Calculated properties

r²SCAN predicts that a Ga atom (with a share of the trapped electrons; neighbours O at 1.92, 1.93, 1.97 and 2.11 Å; nearest metal Ga at 2.50 Å; 1.78 Å from the defect) at an O vacancy holding one H (charge -1; as H on metal; the missing O was bonded to 3 Ga; nearest metals Ga at 1.8 Å, Ga at 1.8 Å, Ga at 2.0 Å, Ga at 3.3 Å and Ga at 3.6 Å) in amorphous In-Ga-O with In:Ga = 1:5 (remark: not checked against measurements; a learned potential made the glass; metals trap two of the electrons, and in HSE06 such forms are almost never as stable as charge +1; without the cell's charged background, about 0.2 eV higher per unit of positive charge; with the core hole its sign may differ) has an initial-state gallium 1s core-electron binding energy minus its mean value in the film without defects of -0.35 eV and a ΔE_B(Ga 1s, initial state) with respect to the same site in the defect-free cell of -0.02 eV.

TASK on r2SCAN geometries predicts that In₂O₃ (cubic, Ia-3) with a substitutional La content of 4.8×10²⁰/cm³ (1.56% of In lattice sites) (neutral dopant in a periodic supercell, site coordinated by 6 O, undoped r2SCAN lattice parameters, site symmetry 2, without SOC) (remark: not checked against measurements; another form is close in energy, and other methods may prefer it) has a VBM energy of the doped crystal relative to the pristine VBM, after alignment at the host cores of -0.009 eV, a spectral weight retained by the valence band edge of 98 %, a lanthanum character of the valence band edge of 1.4 %, a conduction-band shift ΔE_c relative to the undoped crystal, aligned at the host cores of 0.057 eV, a fraction of spectral weight preserved at the conduction band edge of 97 % and a La character at the bottom of the conduction band of 0.2 %.

r2SCAN on HSE06 geometries gives W on Zr's site in monoclinic ZrO2 (space group P21/c) (charge +1, spin 1/2, about C1 symmetry, nucleus: O with 1 W at 1.91 Å and 2 Zr at 2.18 to 2.21 Å, 1.91 Å from the atom with the most spin) a ¹⁷O C_Q of 2.74 MHz and a spin-up minus spin-down electron count in the atom's Voronoi cell of 0.033 electrons.

transition-state theory on PBEsol predicts that an individual Pd adatom at the Ti(0001) B-step with triangular microfacets (remark: the same calculation in r2SCAN+rVV10 missed its lab check on barriers) has a hop frequency per pathway for crossing the descending step at 25 °C of 4.6e-09 s⁻¹, a hop frequency per pathway for crossing the descending step at 100 °C of 6.2e-05 s⁻¹, a hop frequency per pathway for crossing the descending step at 250 °C of 3.2 s⁻¹ and a hop frequency per pathway for crossing the descending step at 400 °C of 1300 s⁻¹.